formula	functional	result
GaIn₃As₃P with +2% applied strain	VASP (HSE06, coarse mesh)	band-to-band radiative recombination coefficient B 0.784 10⁻¹⁰ cm³/s; log10(direct Auger coefficient Cn) -28.72 cm⁶/s; valley offset ΔE from Γ to the lower of X and L 0.573 eV
GaSb with +1.4% applied strain	VASP (HSE06, coarse mesh)	band-to-band radiative recombination coefficient B 1.98 10⁻¹⁰ cm³/s; log10 of the direct hole Auger coefficient Cp -28.43 cm⁶/s; valley offset ΔE from Γ to the lower of X and L 0.264 eV
GaInSb2 at −1.2% strain	VASP (HSE06, coarse mesh)	band-to-band radiative recombination coefficient B 1.08 10⁻¹⁰ cm³/s; log10(direct Auger coefficient Cn) -26.78 cm⁶/s; log10 of the direct hole Auger coefficient Cp -26.13 cm⁶/s; valley offset ΔE from Γ to the lower of X and L 0.273 eV
In4As3Sb at −2% strain	VASP (HSE06, coarse mesh)	band-to-band radiative recombination coefficient B 0.254 10⁻¹⁰ cm³/s; log10 of the direct hole Auger coefficient Cp -25.78 cm⁶/s; valley offset ΔE from Γ to the lower of X and L 0.884 eV
Ga₃InAs₄ with +1.8% applied strain	VASP (mBJ)	band-to-band radiative recombination coefficient B 0.644 10⁻¹⁰ cm³/s; log10(direct Auger coefficient Cn) -30.44 cm⁶/s; valley offset ΔE from Γ to the lower of X and L 0.492 eV
Ga₂In₂As₃Sb structure	VASP (mBJ)	band-to-band radiative recombination coefficient B 0.211 10⁻¹⁰ cm³/s; log10(direct Auger coefficient Cn) -27.16 cm⁶/s; valley offset ΔE from Γ to the lower of X and L 0.451 eV